Simulation summary

the reaction CO* → C* + O* on Si-terminated NbSi2(10-12) precovered with 13.7 Si per nm², 1.53 nm² cell by harmonic transition-state theory on optB88-vdW//rev-vdW-DF2 (remark: the same calculation in rev-vdW-DF2 missed its lab check on clean surfaces' barriers; the layer has a lower arrangement that the search missed; the surface itself rearranges) → log10 of the backward rate constant in s⁻¹ (300 °C, per site at unit coverages) -4.9, log10 of the reaction probability per collision from the gas (300 °C) -0.8
corundum (Al2O3), O_i–Y_Al center, charge +2, spin 1, about C1 symmetry, nucleus: Y with 8 O at 2.07 to 2.96 Å, part of the defect, 4.21 Å from the atom with the most spin by r²SCAN on HSE06 geometries → net spin on the atom (in its Voronoi cell) 0.005 electrons